We ran MACE-MPA-0 (machine-learned potential) on ZrTiN2O (C2/m) and found that its bulk modulus is 164 GPa.